An O atom (bonded to 2 Ga and 2 Zn; 3.70 Å from the defect) at an O vacancy holding one H (charge +1; as H on metal; the missing O was bonded to 2 In, 1 Ga and 1 Zn; nearest metals Ga at 1.8 Å, Zn at 2.2 Å, In at 2.6 Å, In at 2.8 Å and Ga at 3.3 Å) in a-InGaZnO₄ (cooling rate 270 K/ps) was studied in HSE06 on r2SCAN geometries (remark: such values missed their lab check; a learned potential made the glass), where its nuclear quadrupole coupling constant C_Q of ¹⁷O equals 2.78 MHz.

Within r2SCAN-D4//ωB97X-D3(BJ), the gas-phase dissociative ionization e⁻ + Ni(CO)2(SMe2) → Ni(CO)(SMe2) + CO⁺ + 2 e⁻ (remark: not checked against measurements) is found to have a thermodynamic threshold (T = 0 K) of 15.71 eV.

Within r²SCAN, the complex of H with a Ge dangling bond (three Ge neighbors) in the vicinity of the Ge(001)/HfO₂ interface (0.6 Å into the Ge from interface 2, the lower (001) face of Ge against HfO2) (remark: one site in one model; shallow levels aren't counted; a lower structure may be missing) is found to have a thermodynamically stable charge state across the entire band gap of Ge of 0.00 e.

N-doped amorphous Ga-Zn-O (one N_O, Ga:Zn = 5:1) (at an O site originally bonded to Ga at 1.84 Å, Ga at 1.92 Å, Ga at 1.96 Å) was studied in r²SCAN (remark: a learned potential made the glass; not checked against measurements, and a related check on crystals missed; a single hole may be bound too weakly; one site in one model), where its effective correlation energy U_eff equals 0.79 eV.

The model's only W atom bonded to eight W and one O in the electrode in a stack of amorphous Al₂O₃ sandwiched between W(110) electrodes with 6.2 additional O atoms/nm² was studied in PBEsol on r2SCAN geometries (remark: atoms' shifts narrowly missed their lab check; one small model of the interface; the stack has a lower, rebuilt form), where its W 4f XPS chemical shift in the initial-state picture, measured from the mean line position inside the electrode equals 0.15 eV.

Within scalar-relativistic ωB97M-V, an isolated neutral Sc–In atom pair (lowest electronic state found, relative to the separate atoms) (remark: not checked against measurements; the basis may hold a barely bound electron too tightly) is found to have an interatomic potential at 0.25 Å of 10575.9 eV.

The initial uptake of bis(ethylcyclopentadienyl)ruthenium after the inhibitor aniline (100 Pa; a layer with a one-molecule gap in each cell wherever it stays) on bare W(110) versus methylated amorphous SiO₂ (a model of SiOCH), with 2.8 Si-CH₃ and 1.4 OH per nm² (precursor at 10 Pa) was studied in transition-state theory on r2SCAN+rVV10 (no better than guessing on published processes) (remark: this method missed its lab check on sticking probabilities; first steps on ideal surfaces, not a film's selectivity; one patch of a glass that a learned potential made; the slab may have a lower form; this approach missed its lab check on selectivity; uptake on SiOCH is rough; uptake on W(110) may be too high), where its log10 of the uptake rate ratio of W(110) to SiOCH at 250 °C equals 18.6 and its log10 of the uptake rate ratio of W(110) to SiOCH at 350 °C equals 15.6.

Fluorine substituting for phosphorus in zinc-blende BP (charge +1, 1 unpaired electron, F relaxed off the site, no free-carrier scattering, 1e20 defects/cm³) was studied in PBEsol (partly with r2SCAN force constants) + T-matrix and Boltzmann transport (remark: the same calculation in r2SCAN missed its lab check on dopants that give free carriers; leaves out scattering by the defect's spin or reorientation; from a small supercell, whose images affect the defect strongly), where its κ_lat at room temperature with the defects modeled as pure mass disorder equals 424 W/(m·K) and its phonon thermal conductivity at room temperature with defect-induced force-constant changes but no mass difference equals 123 W/(m·K).

Within CCSD(T)//ωB97X-D3(BJ), dissociative electron attachment to gas-phase YCl₃(AsH₃) yielding YCl₂(AsH₃)⁻ + Cl (remark: not checked against measurements; a ground state's spin is unsure) is found to have a thermodynamic threshold (T = 0 K) of 4.30 eV.

Within ωB97M-V/SMD//B3LYP-D4, the first intermediate in the aqueous cleavage of the Ge-O bond of Ge(OH)3-OSi(OH)3 (a cluster model of SiGe's oxide) by H2O2 (keeping its O-O bond) (3 further explicit waters, etchant at 1 mol/L, associative path; at this point: adduct) is found to have a Wiberg bond index (WBI) for the Ge-O bond to the departing group of 0.63, an IAO partial charge of the central Ge of 1.73 e and a leaving O atom charge (IAO) of -0.99 e.

Within r2SCAN+rVV10, monoclinic P21/c Hf₀.₅Zr₀.₅O₂ with 3.12% cation-site Ba doping and 1.56% of O sites vacant for charge compensation (stress-free, one quasi-random Zr16Hf15BaO63 cell) is found to have an ECN of O of 3.4 and an average bond length lav of O of 2.134 angstrom.

N-doped amorphous In-Ga-O (one N_O, In:Ga = 1:5) (at an O site originally bonded to Ga at 1.87 Å, Ga at 1.91 Å, Ga at 1.92 Å) was studied in HSE06 (relaxed in HSE06) (remark: a learned potential made the glass; not checked against measurements, and a related check on crystals missed; one site in one model), where its effective correlation energy U_eff equals 0.13 eV.

An O atom (neighbours Ga at 1.94 Å (which has 4 O), Zn at 1.99 Å (4 O), Zn at 2.00 Å (4 O), Zn at 2.10 Å (4 O); 2.54 Å from the defect) at interstitial H (charge 0; as H on metal; nearest metals Ga at 1.8 Å, Zn at 2.6 Å, Zn at 2.7 Å, Ga at 2.7 Å and In at 3.1 Å) in a-InGaZnO (In:Ga:Zn = 5:1:6) was studied in r²SCAN (remark: a learned potential made the glass; this form is never the stable one in HSE06), where its ¹⁷O isotropic hyperfine coupling constant equals -30.3 MHz, its smallest-magnitude principal value of the ¹⁷O hyperfine tensor equals -18.7 MHz, its principal ¹⁷O hyperfine coupling constant of intermediate magnitude equals -18.8 MHz and its ¹⁷O hyperfine coupling Azz (largest-magnitude principal value) equals -53.6 MHz.

The reaction [C4H10O3P]H* + MoO2Cl2 → [C4H10O3P]MoOCl2(OH)* at a full inhibitor layer of butylphosphonic acid (bound by BuPO3H2 + OH* → PC4H10O3* + H2O; 4.5 per nm²), less one molecule per cell, on hydroxylated m-ZrO₂(-111) with 4.5 bridging OH/nm² (1.33 nm² cell, gas at 10 Pa) was studied in transition-state theory on optB88-vdW//r2SCAN+rVV10 (remark: not checked against measurements; an unconfirmed saddle; the reference layer relaxed to a lower form; with estimated vibrations), where its log10 k_fwd (k_fwd in s⁻¹, adsorbed reactant) at 400 °C equals 3.6.

Within transition-state theory on optB88-vdW//r2SCAN+rVV10 (no better than guessing on published processes), the initial uptake of tricarbonyl(1,3-cyclohexadiene)ruthenium after the inhibitor (dimethylamino)trimethylsilane (100 Pa; a layer with a one-molecule gap in each cell wherever it stays) on clean ruthenium (0001) versus OH-terminated amorphous SiO₂ (4.1 OH/nm²) (precursor at 10 Pa) (remark: r2SCAN+rVV10 missed its lab check on sticking probabilities; first steps on ideal surfaces, not a film's selectivity; one patch of a glass that a learned potential made; the limits are for a further step that takes 1 s or no time; the slab has a lower form; this approach missed its lab check on selectivity; uptake on Ru(0001) may be too high; uptake on SiO2 is rough) is found to have a lower bound on log10 of the ratio of uptake rates, Ru(0001) to SiO₂, at 150 °C of 13.9, a lower bound on log10 of the ratio of uptake rates, Ru(0001) to SiO₂, at 250 °C of 12.0, an upper limit of the log10 uptake-rate ratio Ru(0001)/SiO₂ at 150 °C of 18.4 and an upper limit of the log10 uptake-rate ratio Ru(0001)/SiO₂ at 250 °C of 18.1.

Within HSE06 on r2SCAN geometries, InP (space group F-43m) doped with 7.3×10²⁰ cm⁻³ Ge occupying 3.7% of the In sublattice (periodic array of neutral dopants, at the undoped r2SCAN+rVV10 lattice, no spin-orbit coupling) (remark: this method missed its lab check) is found to have a calculated ΔEg on doping (host-like band edges) of -0.413 eV.